Q: What does Boltzmann equation in PET-OMat, on a structure that the potential relaxed and DFT didn't give for FeNbO<sub>4</sub> (ferric niobate) [C2/m] (temperature: 300, grain: 50) (remark: without scattering by spins)?
A: The lattice thermal conductivity along b at 300 K by the Boltzmann equation in a learned potential is 10.59 W/(m K), the lattice thermal conductivity along c at 300 K by the Boltzmann equation in a learned potential is 6.78 W/(m K) and the mean lattice thermal conductivity in grains of 50 nm at 300 K by the Boltzmann equation in a learned potential is 4.36 W/(m K).

Task: estimate the Boltzmann equation in PET-OMat, on a structure that the potential relaxed and DFT didn't result for Ac5Pd2O12 [C2/m] (temperature: 300) (remark: without scattering by electrons or spins).
Answer: lattice thermal conductivity along b at 300 K by the Boltzmann equation in a learned potential 8.55 W/(m K) and lattice thermal conductivity along c at 300 K by the Boltzmann equation in a learned potential 4.19 W/(m K)

Task: estimate the Boltzmann equation in PET-OMat, on a structure that the potential relaxed and DFT didn't result for CoGa2S4 [I-4] (temperature: 300, grain: 50) (remark: without scattering by spins).
Answer: lattice thermal conductivity along b at 300 K by the Boltzmann equation in a learned potential 11.22 W/(m K), lattice thermal conductivity along c at 300 K by the Boltzmann equation in a learned potential 14.58 W/(m K) and mean lattice thermal conductivity in grains of 50 nm at 300 K by the Boltzmann equation in a learned potential 4.14 W/(m K)

Q: What does Boltzmann equation in PET-OMat, on a structure that the potential relaxed and DFT didn't give for AuCrO<sub>4</sub> [P-1] (temperature: 300) (remark: without scattering by spins)?
A: The lattice thermal conductivity along b at 300 K by the Boltzmann equation in a learned potential is 6.96 W/(m K) and the lattice thermal conductivity along c at 300 K by the Boltzmann equation in a learned potential is 5.97 W/(m K).

Q: What does Boltzmann equation in PET-OMat, on a structure that the potential relaxed and DFT didn't give for Ba2MgCoV2F14 [C2/c] (temperature: 300) (remark: without scattering by spins)?
A: The lattice thermal conductivity along b at 300 K by the Boltzmann equation in a learned potential is 0.94 W/(m K) and the lattice thermal conductivity along c at 300 K by the Boltzmann equation in a learned potential is 1.14 W/(m K).

Task: estimate the Boltzmann equation in PET-OMat, on a structure that the potential relaxed and DFT didn't result for SrMnGe<sub>2</sub>O<sub>6</sub> [C2/c] (temperature: 300) (remark: without scattering by spins).
Answer: lattice thermal conductivity along b at 300 K by the Boltzmann equation in a learned potential 3.08 W/(m K) and lattice thermal conductivity along c at 300 K by the Boltzmann equation in a learned potential 4.08 W/(m K)

Q: What does Boltzmann equation in PET-OMat, on a structure that the potential relaxed and DFT didn't give for Mn7(PO4)6 [P-1] (temperature: 300) (remark: without scattering by spins)?
A: The lattice thermal conductivity along b at 300 K by the Boltzmann equation in a learned potential is 0.99 W/(m K) and the lattice thermal conductivity along c at 300 K by the Boltzmann equation in a learned potential is 0.93 W/(m K).

Q: What does Boltzmann equation in PET-OMat, on a structure that the potential relaxed and DFT didn't give for LiCr(CO<sub>3</sub>)<sub>2</sub> [R-3] (temperature: 300, grain: 20) (remark: without scattering by spins)?
A: The lattice thermal conductivity along b at 300 K by the Boltzmann equation in a learned potential is 8.26 W/(m K), the lattice thermal conductivity along c at 300 K by the Boltzmann equation in a learned potential is 2.38 W/(m K) and the mean lattice thermal conductivity in grains of 20 nm at 300 K by the Boltzmann equation in a learned potential is 3.43 W/(m K).